At the DFT-r2SCAN level, antipolar orthorhombic Pbca Hf<sub>0.5</sub>Zr<sub>0.5</sub>O<sub>2</sub> with a cerium cation fraction of 6.25% (clamped to the polar phase's (001) plane at -3% biaxial strain, in its own lowest orientation, one quasi-random Hf15Zr15Ce2O64 cell) (remark: not checked against measurements) shows a ΔE relative to the polar Pca2_1 film of -80.4 meV per formula unit.
At the DFT (LDA) level, polar orthorhombic (Pca21) ZrO2 with Sc on 6.25% of the cation sites and compensating vacancies on 1.56% of the O sites (clamped to the polar phase's (001) plane at -3% biaxial strain, in its own lowest orientation, one quasi-random Zr30Sc2O63 cell) (remark: not checked against measurements) shows a ΔE relative to the polar Pca2_1 film of -61.8 meV per formula unit.
At the r2SCAN+rVV10 level, t-phase Hf<sub>0.5</sub>Zr<sub>0.5</sub>O<sub>2</sub> (P42/nmc) with 6.25% Y (cation-site basis) and 1.56% compensating O vacancies (O-site basis) (clamped to the polar phase's (111) plane at -2% biaxial strain, in its own lowest orientation, one quasi-random Hf15Zr15Y2O63 cell) (remark: this method missed its lab check; the tetragonal cell is distorted, and is tetragonal only on average) shows a ΔE relative to the polar Pca2_1 film of -1.6 meV per formula unit.
At the DFT-PBEsol level, antipolar orthorhombic (Pbca) ZrO2 with Ce on 6.25% of the cation sites (clamped to the polar phase's (001) plane at -2% biaxial strain, in its own lowest orientation, one quasi-random Zr30Ce2O64 cell) (remark: not checked against measurements) shows a ΔE relative to the polar Pca2_1 film of -35.2 meV per formula unit.
At the r2SCAN+rVV10 level, Ca-doped monoclinic Hf<sub>0.5</sub>Zr<sub>0.5</sub>O<sub>2</sub> (P21/c) with Ca on 3.12% of cation sites and charge-compensating vacancies on 1.56% of O sites (clamped to the polar phase's (111) plane at 0% biaxial strain, in its own lowest orientation, one quasi-random Zr16Hf15CaO63 cell) (remark: not checked against measurements; the monoclinic phase is strongly distorted) shows a ΔE relative to the polar Pca2_1 film of 49.1 meV per formula unit.
At the r2SCAN+rVV10 level, monoclinic ZrO<sub>2</sub> (P21/c) (clamped to the polar phase's (111) plane at +2% biaxial strain, in its own lowest orientation) (remark: not checked against measurements) shows a ΔE relative to the polar Pca2_1 film of -13.9 meV per formula unit.
At the DFT-r2SCAN level, t-phase ZrO<sub>2</sub> (P42/nmc) with 6.25% Al (cation-site basis) and 1.56% compensating O vacancies (O-site basis) (clamped to the polar phase's (111) plane at -1% biaxial strain, in its own lowest orientation, one quasi-random Zr30Al2O63 cell) (remark: the same calculation in r2SCAN+rVV10 missed its lab check; the polar phase is strongly distorted) shows a ΔE relative to the polar Pca2_1 film of -6.8 meV per formula unit.
According to DFT-PBEsol, Gd-doped polar orthorhombic Hf<sub>0.5</sub>Zr<sub>0.5</sub>O<sub>2</sub> (Pca2₁) with Gd on 6.25% of cation sites and charge-compensating vacancies on 1.56% of O sites (clamped to the polar phase's (001) plane at 0% biaxial strain, in its own lowest orientation, one quasi-random Hf15Zr15Gd2O63 cell) (remark: not checked against measurements) has a ΔE relative to the polar Pca2_1 film of 0.0 meV per formula unit.
According to DFT-r2SCAN, Sr-doped polar orthorhombic HfO<sub>2</sub> (Pca2₁) with Sr on 3.12% of cation sites and charge-compensating vacancies on 1.56% of O sites (clamped to the polar phase's (111) plane at +3% biaxial strain, in its own lowest orientation, one quasi-random Hf31SrO63 cell) (remark: not checked against measurements) has a ΔE relative to the polar Pca2_1 film of 0.0 meV per formula unit.
According to r2SCAN+rVV10, polar orthorhombic (Pca21) HfO<sub>2</sub> (clamped to the polar phase's (001) plane at -1% biaxial strain, in its own lowest orientation) (remark: not checked against measurements) has a ΔE relative to the polar Pca2_1 film of 0.0 meV per formula unit.
At the DFT-PBEsol level, cerium-doped tetragonal-phase HfO<sub>2</sub> (P42/nmc), doping level 6.25% of cation sites (clamped to the polar phase's (001) plane at -1% biaxial strain, in its own lowest orientation, one quasi-random Hf30Ce2O64 cell) (remark: the same calculation in r2SCAN+rVV10 missed its lab check) shows a ΔE relative to the polar Pca2_1 film of 59.8 meV per formula unit.
According to HSE06 on r2SCAN+rVV10 geometries, orthorhombic antipolar ZrO<sub>2</sub> (space group No. 61, Pbca) containing magnesium on 3.12% of its cation sites and charge-balancing oxygen vacancies on 1.56% of its O sites (clamped to the polar phase's (001) plane at +3% biaxial strain, in its own lowest orientation, one quasi-random Zr31MgO63 cell) (remark: not checked against measurements) has a ΔE relative to the polar Pca2_1 film of -8.9 meV per formula unit.